Relaxed structures from a DFT study of these cases:
- a Si dangling bond (backed by two Si and one Ge, a centre of the Pb family) with Sb in place of the Si near the interface of SiO2 on Si0.75Ge0.25(001) strained to Si
- a Si dangling bond (backed by two Si and one Ge, a centre of the Pb family) near the interface of SiO2 on Si0.75Ge0.25(001) strained to Si

They can include metastable forms and reference structures, such as a clean host or a free molecule. Learned potentials proposed many of the starting structures, and made any amorphous part.

A periodic cell (Ge20H5O69SbSi112, charge -2), relaxed in r2SCAN:
207
Lattice="10.8886 0 0 0 10.8886 0 0.5327 0.1803 30.2467" pbc="T T T"
O 2.836 8.221 0.132
O 8.347 2.73 0.233
Si 1.685 7.13 0.618
Si 1.321 1.307 0.733
Si 4.426 4.13 0.664
Si 3.953 9.333 0.652
Si 7.277 1.59 0.783
Si 7.484 7.403 0.79
Si 9.168 9.12 0.77
Si 9.456 3.789 0.862
Si 2.832 5.432 1.854
Si 2.851 0.052 1.987
Si 8.346 5.536 1.984
Si 0.113 8.222 1.985
Si 5.596 8.223 1.954
Si 5.706 2.789 2.072
Si 8.31 10.863 2.105
Si 0.058 2.611 2.188
Si 4.231 1.428 3.334
Si 1.522 4.078 3.316
Si 4.214 6.803 3.268
Si 7.025 4.17 3.414
Si 9.716 6.827 3.388
Si 1.491 9.569 3.358
Si 6.872 9.564 3.417
Si 9.616 1.298 3.538
Si 2.89 2.777 4.703
Ge 5.538 5.461 4.747
Si 2.882 8.185 4.654
Si 8.312 8.202 4.699
Si 8.317 2.775 4.786
Ge 0.143 5.409 4.758
Ge 0.129 10.832 4.848
Ge 5.512 10.916 4.79
Ge 1.544 6.843 6.132
Si 4.154 9.509 6.146
Ge 1.534 1.417 6.156
Ge 6.934 1.425 6.183
Si 4.192 4.091 6.16
Si 9.664 4.067 6.191
Ge 6.959 6.864 6.152
Si 9.61 9.484 6.192
Si 5.534 2.765 7.548
Si 2.867 5.444 7.539
Si 8.301 5.43 7.52
Si 5.534 8.203 7.525
Si 10.992 8.155 7.523
Si 2.843 10.873 7.529
Si 8.29 10.884 7.539
Si 11.008 2.732 7.557
Si 4.173 1.389 8.869
Si 9.626 1.38 8.903
Si 1.51 4.071 8.891
Si 6.946 4.085 8.89
Si 4.192 6.843 8.899
Si 9.638 6.803 8.877
Si 1.474 9.512 8.873
Si 6.912 9.538 8.889
Si 8.279 8.163 10.207
Si 2.864 2.737 10.265
Si 8.287 2.745 10.273
Ge 5.549 5.433 10.273
Ge 10.984 5.4 10.26
Si 2.836 8.202 10.257
Ge 10.967 10.845 10.277
Ge 5.505 10.906 10.26
Si 9.562 9.47 11.643
Ge 1.508 1.363 11.668
Ge 6.876 1.422 11.696
Si 4.193 4.069 11.687
Si 9.633 4.059 11.693
Ge 1.499 6.799 11.667
Ge 6.956 6.833 11.687
Si 4.137 9.568 11.674
Si 11.003 2.71 13.028
Si 10.9 8.103 12.989
Si 5.521 8.23 12.98
Si 8.19 10.809 12.978
Si 5.5 2.783 13.143
Si 2.885 5.424 13.061
Si 8.309 5.42 13.078
Si 2.832 10.89 13.123
Si 9.572 1.278 14.233
Si 1.389 9.415 14.302
Si 1.526 4.043 14.385
Si 4.241 6.888 14.365
Si 6.841 9.513 14.422
Si 4.152 1.427 14.536
Si 6.949 4.125 14.483
Si 9.614 6.798 14.476
Si 10.855 10.738 15.561
Si 8.344 2.642 15.682
Si 2.767 8.142 15.692
Ge 11.052 5.395 15.787
Ge 5.735 5.723 15.826
Si 8.243 8.214 15.785
Si 2.988 2.967 15.921
Ge 5.546 10.932 15.891
O 1.012 0.888 16.292
Si 10.034 3.618 16.966
Si 7.271 1.163 17.138
Si 4.17 4.592 17.064
Si 1.773 6.552 17.091
Si 9.382 9.753 17.077
Si 0.768 2.016 17.425
O 2.278 2.624 17.433
Sb 3.596 9.887 17.381
Ge 6.902 7.172 17.474
O 2.991 5.594 17.645
O 8.337 10.902 17.649
O 4.975 3.967 18.345
H 9.604 3.985 18.328
O 1.065 7.196 18.419
O 9.96 8.97 18.413
O 6.781 2.009 18.457
Si 5.345 8.549 18.631
O 11.175 1.235 18.768
Si 6.286 3.41 19.093
Si 10.6 7.669 19.144
O 7.508 4.482 19.155
O 9.553 6.42 19.193
Si 7.966 6.041 19.365
O 6.013 9.803 19.504
O 4.801 7.503 19.799
Si 10.902 1.241 20.348
O 5.818 3.128 20.605
O 11.027 8.131 20.642
O 9.315 1.176 20.73
O 0.648 2.599 20.927
O 4.666 0.782 21.001
O 7.717 6.338 20.968
Si 5.658 10.396 20.971
O 0.686 10.777 20.958
O 3.24 2.937 21.267
Si 4.574 7.667 21.394
Si 4.714 2.336 21.463
O 1.594 4.961 21.636
Si 10.927 9.431 21.593
O 7.032 10.898 21.638
O 3.044 7.264 21.734
Si 1.769 3.34 21.81
O 4.921 9.204 21.801
Si 8.597 0.252 21.861
O 9.349 9.706 21.87
O 5.521 6.688 22.258
Si 7.023 6.118 22.416
Si 2.331 6.069 22.557
O 6.996 4.554 22.868
O 5.221 2.519 22.995
O 0.794 9.157 22.987
O 8.776 0.964 23.295
O 1.504 2.842 23.323
O 3.471 5.243 23.354
O 7.737 6.963 23.603
O 1.332 6.689 23.66
Si 6.213 3.498 23.827
H 1.955 3.26 24.064
Si 0.677 8.074 24.176
O 10.031 7.778 24.502
Si 8.116 1.216 24.741
O 7.222 2.564 24.672
O 5.345 4.358 24.891
Si 3.932 5.128 24.891
Si 8.599 7.23 24.947
O 7.214 10.809 25.157
O 4.074 6.591 25.548
O 1.398 8.638 25.486
O 2.756 4.232 25.561
O 9.343 1.463 25.76
O 8.754 5.826 25.752
O 7.96 8.372 25.912
O 5.45 8.85 25.958
H 2.857 10.61 26.086
Si 6.897 9.572 26.172
O 0.776 2.718 26.404
Si 4.558 7.675 26.657
Si 2.159 9.454 26.66
Si 10.175 2.259 26.892
Si 2.052 3.594 26.874
O 9.369 3.631 27.222
Si 8.994 5.213 27.239
O 3.254 8.407 27.279
O 3.143 2.643 27.582
O 5.312 4.176 27.653
O 1.089 9.979 27.749
O 6.943 10.207 27.663
O 1.648 4.812 27.838
O 5.416 6.85 27.76
O 10.211 6.055 27.921
O 5.392 1.468 27.969
O 10.368 1.21 28.11
O 7.62 5.392 28.056
Si 4.596 2.843 28.267
Si 6.039 5.466 28.348
Si 6.172 0.26 28.744
Si 0.598 5.566 28.816
Si 11.055 10.792 28.812
O 9.953 9.78 29.428
O 1.4 6.774 29.518
O 5.117 10.222 29.543
H 7.723 7.343 29.602
O 7.241 0.976 29.706
O 4.452 3.142 29.845
O 10.918 4.488 29.858
O 5.782 5.385 29.943
H 2.369 2.465 30.016
O 1.045 0.378 30.067

A periodic cell (Ge20H5O69SbSi112, charge -1, net moment 1 μB), relaxed in r2SCAN:
207
Lattice="10.8886 0 0 0 10.8886 0 0.5327 0.1803 30.2467" pbc="T T T"
O 2.827 8.211 0.144
O 8.338 2.721 0.241
Si 1.674 7.117 0.608
Si 3.947 9.328 0.642
Si 1.303 1.292 0.723
Si 4.417 4.123 0.651
Si 7.265 1.578 0.772
Si 7.469 7.39 0.776
Si 9.157 9.111 0.759
Si 9.451 3.784 0.85
Si 2.824 5.424 1.851
Si 5.59 8.214 1.949
Si 2.841 0.047 1.981
Si 8.334 5.53 1.976
Si 0.106 8.213 1.976
Si 5.695 2.779 2.062
Si 8.301 10.857 2.1
Si 0.053 2.609 2.183
Si 4.224 1.417 3.331
Si 1.512 4.075 3.317
Si 4.21 6.791 3.264
Si 7.012 4.161 3.406
Si 9.708 6.817 3.382
Si 1.481 9.562 3.351
Si 6.862 9.559 3.413
Si 9.614 1.289 3.529
Si 2.883 2.77 4.706
Ge 5.535 5.454 4.745
Si 2.876 8.18 4.653
Si 8.304 8.196 4.703
Si 8.314 2.767 4.782
Ge 0.141 5.41 4.758
Ge 0.126 10.827 4.844
Ge 5.51 10.914 4.79
Ge 1.539 6.84 6.13
Ge 6.951 6.854 6.147
Si 4.152 9.506 6.142
Ge 1.525 1.408 6.152
Ge 6.932 1.419 6.179
Si 4.19 4.086 6.157
Si 9.661 4.064 6.185
Si 9.608 9.481 6.191
Si 5.539 2.762 7.547
Si 2.867 5.446 7.538
Si 8.3 5.431 7.519
Si 5.536 8.2 7.523
Si 10.996 8.154 7.525
Si 2.841 10.874 7.529
Si 8.29 10.886 7.541
Si 11.009 2.73 7.555
Si 4.175 1.387 8.868
Si 9.629 1.376 8.909
Si 1.509 4.071 8.89
Si 6.945 4.086 8.893
Si 4.195 6.84 8.902
Si 9.641 6.798 8.877
Si 1.472 9.514 8.879
Si 6.91 9.537 8.889
Si 8.283 8.164 10.21
Si 2.87 2.74 10.267
Si 8.289 2.747 10.281
Ge 5.557 5.439 10.279
Ge 10.99 5.402 10.263
Si 2.839 8.203 10.264
Ge 5.509 10.908 10.261
Ge 10.976 10.854 10.286
Si 9.57 9.475 11.643
Ge 1.518 1.368 11.672
Ge 6.876 1.421 11.696
Si 4.2 4.076 11.688
Si 9.64 4.063 11.697
Ge 1.499 6.798 11.668
Ge 6.962 6.835 11.689
Si 4.146 9.569 11.678
Si 11.016 2.714 13.035
Si 10.911 8.107 12.995
Si 5.534 8.234 12.987
Si 8.194 10.818 12.982
Si 5.513 2.789 13.147
Si 2.892 5.435 13.065
Si 8.318 5.429 13.085
Si 2.841 10.898 13.13
Si 9.582 1.283 14.236
Si 1.399 9.421 14.308
Si 1.535 4.052 14.394
Si 4.253 6.892 14.372
Si 6.85 9.519 14.431
Si 4.166 1.429 14.544
Si 6.959 4.132 14.491
Si 9.626 6.801 14.486
Si 10.87 10.748 15.569
Si 8.358 2.651 15.687
Si 2.78 8.15 15.698
Ge 11.067 5.405 15.799
Ge 5.748 5.732 15.835
Si 8.253 8.219 15.796
Si 2.999 2.974 15.931
Ge 5.563 10.941 15.899
O 1.024 0.909 16.284
Si 10.047 3.626 16.974
Si 7.287 1.172 17.144
Si 4.183 4.598 17.073
Si 1.787 6.562 17.103
Si 9.397 9.759 17.086
Si 0.778 2.02 17.435
O 2.289 2.63 17.437
Sb 3.61 9.9 17.38
Ge 6.913 7.179 17.485
O 3.004 5.602 17.647
O 8.353 10.911 17.649
O 4.99 3.974 18.349
H 9.611 3.998 18.332
O 1.078 7.205 18.425
O 9.976 8.975 18.415
O 6.792 2.017 18.455
Si 5.352 8.559 18.64
O 11.18 1.226 18.764
Si 6.299 3.415 19.102
O 7.522 4.488 19.15
O 9.565 6.428 19.195
Si 10.613 7.677 19.156
Si 7.981 6.043 19.376
O 6.017 9.816 19.502
O 4.804 7.512 19.798
Si 10.909 1.247 20.349
O 5.832 3.128 20.609
O 11.038 8.142 20.649
O 9.322 1.188 20.73
O 0.659 2.612 20.903
O 4.664 0.79 20.997
O 7.724 6.338 20.972
Si 5.661 10.408 20.973
O 0.693 10.786 20.965
O 3.248 2.955 21.247
Si 4.577 7.674 21.397
Si 4.715 2.343 21.461
O 1.597 4.972 21.629
Si 10.93 9.442 21.601
O 7.036 10.918 21.632
O 3.047 7.274 21.734
Si 1.776 3.351 21.796
O 4.931 9.21 21.799
Si 8.601 0.262 21.86
O 9.349 9.715 21.862
O 5.524 6.689 22.252
Si 7.022 6.117 22.42
Si 2.332 6.078 22.554
O 6.994 4.555 22.872
O 5.212 2.526 22.995
O 0.788 9.166 22.998
O 8.778 0.967 23.297
O 1.511 2.84 23.303
O 3.472 5.248 23.351
O 7.734 6.966 23.604
O 1.335 6.696 23.659
Si 6.207 3.499 23.83
H 1.961 3.252 24.048
Si 0.674 8.075 24.181
O 10.03 7.771 24.507
Si 8.107 1.212 24.739
O 7.213 2.56 24.673
O 5.341 4.359 24.894
Si 3.925 5.125 24.888
Si 8.597 7.226 24.949
O 7.205 10.802 25.149
O 1.391 8.635 25.495
O 2.748 4.221 25.551
O 4.056 6.583 25.557
O 9.327 1.452 25.77
O 8.745 5.82 25.752
O 7.958 8.367 25.915
O 5.444 8.841 25.95
H 2.845 10.614 26.091
Si 6.89 9.565 26.161
O 0.765 2.707 26.399
Si 4.549 7.673 26.655
Si 2.155 9.454 26.663
Si 10.165 2.251 26.891
Si 2.041 3.585 26.86
O 9.364 3.625 27.229
Si 8.983 5.206 27.236
O 3.253 8.412 27.286
O 3.129 2.636 27.578
O 5.298 4.172 27.653
O 6.931 10.2 27.655
O 1.637 4.805 27.827
O 5.408 6.849 27.763
O 1.087 9.974 27.762
O 10.196 6.05 27.927
O 5.381 1.464 27.97
O 10.362 1.207 28.117
O 7.61 5.384 28.059
Si 4.58 2.838 28.259
Si 6.028 5.463 28.341
Si 6.162 0.253 28.732
Si 0.589 5.556 28.803
Si 11.04 10.783 28.809
O 9.934 9.767 29.421
O 1.392 6.762 29.513
O 5.11 10.217 29.541
H 7.714 7.336 29.587
O 7.233 0.962 29.701
O 4.434 3.136 29.842
O 10.919 4.479 29.856
O 5.773 5.38 29.941
H 2.353 2.435 29.993
O 1.007 0.356 30.09

A periodic cell (Ge20H5O69SbSi112), relaxed in r2SCAN:
207
Lattice="10.8886 0 0 0 10.8886 0 0.5327 0.1803 30.2467" pbc="T T T"
O 8.333 2.712 0.243
O 2.822 8.2 0.152
Si 4.411 4.115 0.633
Si 1.666 7.103 0.594
Si 3.944 9.321 0.627
Si 1.292 1.279 0.707
Si 9.151 9.104 0.743
Si 7.257 1.566 0.756
Si 9.449 3.779 0.833
Si 7.459 7.38 0.754
Si 2.819 5.415 1.841
Si 5.587 8.205 1.938
Si 2.836 0.042 1.968
Si 5.689 2.77 2.049
Si 8.327 5.526 1.962
Si 0.103 8.204 1.963
Si 8.296 10.851 2.09
Si 0.051 2.605 2.172
Si 4.221 1.407 3.322
Si 1.505 4.071 3.311
Si 4.209 6.778 3.254
Si 1.475 9.557 3.338
Si 7.004 4.153 3.392
Si 9.705 6.808 3.371
Si 6.856 9.553 3.403
Si 9.616 1.279 3.515
Si 2.873 8.174 4.648
Si 2.879 2.763 4.705
Ge 5.537 5.449 4.738
Si 8.3 8.189 4.704
Si 8.314 2.758 4.775
Ge 0.143 5.411 4.754
Ge 0.127 10.822 4.836
Ge 5.512 10.913 4.785
Ge 1.521 1.399 6.144
Ge 1.538 6.836 6.123
Ge 6.946 6.843 6.139
Si 4.154 9.504 6.135
Ge 6.932 1.413 6.171
Si 4.192 4.082 6.151
Si 9.664 4.062 6.174
Si 9.611 9.479 6.186
Si 5.548 2.76 7.544
Si 2.869 5.449 7.535
Si 8.303 5.433 7.516
Si 5.543 8.197 7.52
Si 11.004 8.155 7.526
Si 2.842 10.877 7.527
Si 8.293 10.889 7.541
Si 11.016 2.728 7.552
Si 4.182 1.385 8.866
Si 9.637 1.373 8.912
Si 1.512 4.072 8.889
Si 6.947 4.088 8.895
Si 4.203 6.836 8.903
Si 9.65 6.794 8.877
Si 1.474 9.518 8.883
Si 6.913 9.539 8.888
Si 8.291 8.166 10.213
Si 2.879 2.743 10.268
Si 8.296 2.749 10.286
Ge 5.57 5.445 10.285
Ge 11.001 5.405 10.267
Si 2.846 8.204 10.27
Ge 5.519 10.912 10.263
Ge 10.99 10.863 10.294
Si 9.582 9.48 11.642
Ge 1.531 1.373 11.677
Ge 6.881 1.422 11.695
Si 4.211 4.081 11.689
Si 9.651 4.066 11.699
Ge 1.506 6.799 11.669
Ge 6.973 6.837 11.692
Si 4.16 9.571 11.679
Si 11.032 2.718 13.042
Si 10.926 8.111 13
Si 5.551 8.239 12.993
Si 8.202 10.827 12.985
Si 2.904 5.444 13.069
Si 8.331 5.436 13.092
Si 2.854 10.905 13.135
Si 5.53 2.794 13.151
Si 9.593 1.288 14.24
Si 1.413 9.426 14.313
Si 1.547 4.06 14.401
Si 4.268 6.896 14.377
Si 6.863 9.526 14.437
Si 6.972 4.139 14.498
Si 9.641 6.805 14.494
Si 4.182 1.432 14.551
Si 10.886 10.756 15.575
Si 8.373 2.659 15.694
Si 2.796 8.157 15.702
Ge 11.082 5.413 15.808
Ge 5.763 5.74 15.841
Si 8.268 8.225 15.803
Si 3.014 2.979 15.94
Ge 5.58 10.947 15.907
O 1.04 0.928 16.27
Si 10.063 3.632 16.982
Si 4.199 4.603 17.08
Si 1.804 6.571 17.11
Si 9.416 9.765 17.095
Si 7.303 1.178 17.151
Si 0.792 2.021 17.441
O 2.303 2.633 17.44
Sb 3.626 9.907 17.378
Ge 6.929 7.184 17.491
O 3.02 5.608 17.647
O 8.369 10.917 17.648
O 5.007 3.976 18.347
H 9.623 4.008 18.336
O 1.094 7.215 18.426
O 9.992 8.978 18.417
O 6.806 2.021 18.458
Si 5.365 8.564 18.644
O 11.187 1.209 18.753
Si 6.314 3.419 19.108
O 7.537 4.491 19.141
O 9.58 6.431 19.189
Si 10.628 7.68 19.164
Si 7.999 6.043 19.38
O 6.027 9.823 19.496
O 4.812 7.515 19.792
Si 10.922 1.243 20.345
O 5.847 3.135 20.612
O 9.336 1.189 20.726
O 11.049 8.142 20.655
O 0.679 2.614 20.873
O 4.677 0.796 20.988
O 7.735 6.338 20.969
Si 5.672 10.413 20.972
O 0.706 10.784 20.962
O 3.263 2.963 21.24
Si 4.584 7.676 21.394
Si 4.726 2.347 21.461
O 1.604 4.975 21.616
Si 10.942 9.445 21.607
O 7.048 10.919 21.625
O 3.054 7.276 21.727
Si 1.786 3.354 21.78
O 4.939 9.213 21.791
Si 8.612 0.265 21.858
O 9.361 9.718 21.862
O 5.533 6.691 22.245
Si 7.03 6.117 22.419
Si 2.339 6.077 22.546
O 7.002 4.556 22.871
O 5.221 2.525 22.995
O 0.795 9.168 23.005
O 8.783 0.972 23.294
O 1.509 2.835 23.282
O 3.478 5.246 23.342
O 7.745 6.969 23.597
O 1.343 6.694 23.652
Si 6.215 3.501 23.829
H 1.964 3.238 24.029
Si 0.682 8.069 24.181
O 10.041 7.762 24.515
Si 8.107 1.209 24.735
O 7.219 2.562 24.676
O 5.347 4.362 24.892
Si 3.927 5.121 24.879
Si 8.602 7.224 24.945
O 7.2 10.799 25.139
O 2.754 4.21 25.539
O 1.4 8.625 25.499
O 4.05 6.577 25.557
O 9.322 1.436 25.775
O 8.737 5.816 25.75
O 7.961 8.365 25.91
O 5.444 8.833 25.939
Si 6.889 9.559 26.146
H 2.845 10.615 26.098
O 0.762 2.698 26.386
Si 4.55 7.668 26.648
Si 2.16 9.448 26.663
Si 2.038 3.577 26.842
Si 10.164 2.244 26.884
O 9.367 3.619 27.229
Si 8.977 5.197 27.228
O 3.261 8.411 27.291
O 3.119 2.629 27.574
O 5.291 4.165 27.65
O 6.927 10.192 27.644
O 1.632 4.798 27.811
O 5.411 6.845 27.757
O 1.092 9.961 27.769
O 10.186 6.044 27.929
O 5.375 1.458 27.965
O 10.369 1.206 28.118
O 7.608 5.368 28.062
Si 4.572 2.831 28.248
Si 6.025 5.456 28.329
Si 6.158 0.244 28.714
Si 0.586 5.546 28.785
Si 11.035 10.773 28.8
O 9.922 9.758 29.411
O 1.387 6.751 29.505
O 5.107 10.209 29.533
H 7.707 7.331 29.566
O 7.228 0.947 29.693
O 4.424 3.126 29.836
O 10.926 4.47 29.85
O 5.766 5.376 29.935
H 2.343 2.413 29.97
O 0.985 0.334 30.103

A periodic cell (Ge20H5O69SbSi112), relaxed in HSE06:
207
Lattice="10.8886 0 0 0 10.8886 0 0.5327 0.1803 30.2467" pbc="T T T"
O 2.83 8.195 0.179
O 8.331 2.716 0.273
Si 4.419 4.125 0.642
Si 1.675 7.099 0.614
Si 3.949 9.317 0.65
Si 1.296 1.27 0.719
Si 7.257 1.568 0.774
Si 7.471 7.381 0.784
Si 9.162 9.109 0.762
Si 9.449 3.78 0.857
Si 2.832 5.421 1.861
Si 2.831 0.032 1.986
Si 8.33 5.525 1.986
Si 0.108 8.2 1.977
Si 5.594 8.204 1.957
Si 5.687 2.77 2.058
Si 8.299 10.852 2.103
Si 0.058 2.601 2.182
Si 4.218 1.407 3.329
Si 1.512 4.069 3.318
Si 4.214 6.781 3.27
Si 7.003 4.151 3.403
Si 9.708 6.809 3.385
Si 1.476 9.55 3.354
Si 6.861 9.554 3.414
Si 9.618 1.28 3.525
Si 2.882 2.763 4.712
Ge 5.539 5.448 4.749
Si 2.877 8.174 4.66
Si 8.304 8.191 4.712
Si 8.316 2.759 4.78
Ge 0.149 5.409 4.759
Ge 0.127 10.82 4.844
Ge 5.512 10.915 4.79
Ge 1.521 1.4 6.15
Ge 1.54 6.835 6.131
Ge 6.948 6.845 6.145
Si 4.155 9.506 6.141
Ge 6.933 1.414 6.175
Si 4.192 4.081 6.158
Si 9.665 4.062 6.177
Si 9.61 9.479 6.193
Si 5.548 2.761 7.546
Si 2.871 5.448 7.54
Si 8.306 5.432 7.517
Si 5.543 8.2 7.523
Si 11.004 8.155 7.527
Si 2.844 10.877 7.529
Si 8.293 10.889 7.543
Si 11.014 2.73 7.554
Si 4.182 1.387 8.864
Si 9.635 1.376 8.91
Si 1.512 4.072 8.888
Si 6.949 4.088 8.892
Si 4.202 6.839 8.902
Si 9.65 6.795 8.874
Si 1.474 9.517 8.88
Si 6.913 9.54 8.887
Si 8.291 8.167 10.206
Si 2.879 2.744 10.261
Si 8.295 2.75 10.282
Ge 5.57 5.446 10.278
Ge 11.001 5.408 10.263
Si 2.844 8.206 10.266
Ge 5.519 10.915 10.26
Ge 10.989 10.863 10.286
Si 9.581 9.48 11.633
Ge 1.531 1.373 11.668
Ge 6.88 1.424 11.694
Si 4.21 4.082 11.678
Si 9.649 4.068 11.691
Ge 1.505 6.802 11.667
Ge 6.972 6.839 11.685
Si 4.155 9.574 11.671
Si 11.03 2.72 13.027
Si 10.922 8.118 12.993
Si 5.545 8.241 12.979
Si 8.204 10.823 12.976
Si 5.524 2.797 13.142
Si 2.905 5.443 13.059
Si 8.328 5.436 13.08
Si 2.852 10.906 13.127
Si 9.598 1.288 14.223
Si 1.412 9.431 14.305
Si 1.544 4.058 14.382
Si 4.266 6.897 14.361
Si 6.858 9.524 14.42
Si 4.176 1.433 14.54
Si 6.968 4.141 14.482
Si 9.633 6.809 14.478
Si 10.881 10.758 15.564
Si 8.371 2.657 15.664
Si 2.797 8.156 15.686
Ge 11.08 5.415 15.778
Ge 5.761 5.743 15.826
Si 8.251 8.219 15.788
Si 3.001 2.978 15.924
Ge 5.577 10.944 15.887
O 1.025 0.912 16.29
Si 10.056 3.637 16.947
Si 7.301 1.183 17.125
Si 4.19 4.603 17.058
Si 1.799 6.569 17.089
Si 9.4 9.761 17.065
Si 0.781 2.03 17.433
O 2.29 2.638 17.419
Sb 3.632 9.903 17.351
Ge 6.92 7.182 17.487
O 3.013 5.608 17.621
O 8.363 10.919 17.615
O 5.008 3.982 18.319
H 9.6 4.028 18.291
O 6.806 2.036 18.422
O 1.079 7.212 18.398
O 9.981 8.969 18.377
Si 5.354 8.57 18.639
O 11.173 1.261 18.765
Si 6.307 3.422 19.087
O 7.529 4.494 19.138
Si 10.62 7.685 19.139
O 9.572 6.438 19.185
Si 7.996 6.041 19.38
O 6.006 9.831 19.489
O 4.803 7.527 19.79
Si 10.913 1.268 20.354
O 5.826 3.128 20.583
O 11.048 8.167 20.619
O 9.33 1.209 20.741
O 0.667 2.629 20.903
O 0.697 10.803 20.949
O 4.668 0.796 20.989
O 7.742 6.329 20.97
Si 5.664 10.416 20.967
O 3.252 2.961 21.246
Si 4.717 2.348 21.449
Si 4.588 7.684 21.392
O 1.607 4.98 21.641
Si 10.936 9.459 21.581
O 7.045 10.918 21.609
O 3.064 7.273 21.729
Si 1.784 3.36 21.799
O 4.935 9.22 21.788
O 9.357 9.725 21.835
Si 8.605 0.267 21.854
O 5.55 6.711 22.239
Si 7.039 6.123 22.42
Si 2.342 6.09 22.558
O 6.988 4.565 22.874
O 5.223 2.53 22.975
O 0.784 9.177 22.979
O 8.769 0.947 23.3
O 1.518 2.838 23.3
O 3.476 5.264 23.36
O 7.763 6.961 23.6
O 1.345 6.721 23.651
Si 6.207 3.5 23.822
H 1.957 3.253 24.046
Si 0.681 8.097 24.169
O 10.046 7.786 24.519
Si 8.101 1.212 24.737
O 7.214 2.56 24.658
O 5.331 4.34 24.893
Si 3.926 5.121 24.892
Si 8.612 7.238 24.947
O 7.194 10.813 25.166
O 1.406 8.674 25.471
O 2.744 4.225 25.554
O 4.072 6.57 25.57
O 9.32 1.46 25.765
O 8.762 5.84 25.764
O 7.958 8.379 25.902
O 5.446 8.834 25.965
H 2.857 10.635 26.13
Si 6.887 9.567 26.162
O 0.766 2.699 26.402
Si 4.549 7.666 26.661
Si 2.159 9.46 26.662
Si 10.162 2.249 26.883
Si 2.038 3.582 26.856
O 9.372 3.628 27.229
Si 8.986 5.207 27.236
O 3.248 8.405 27.279
O 3.128 2.643 27.581
O 5.311 4.162 27.665
O 6.919 10.196 27.662
O 1.625 4.79 27.832
O 5.399 6.842 27.777
O 1.083 9.957 27.767
O 5.369 1.46 27.998
O 10.191 6.042 27.953
O 10.357 1.195 28.104
O 7.612 5.385 28.057
Si 4.576 2.84 28.263
Si 6.032 5.459 28.339
Si 6.158 0.247 28.737
Si 0.588 5.542 28.809
Si 11.033 10.775 28.798
O 9.932 9.761 29.432
O 1.398 6.736 29.531
H 7.724 7.323 29.597
O 5.117 10.211 29.564
O 7.228 0.951 29.712
O 4.415 3.151 29.844
O 10.922 4.476 29.877
O 5.782 5.375 29.944
H 2.382 2.405 30.005
O 0.989 0.353 30.087
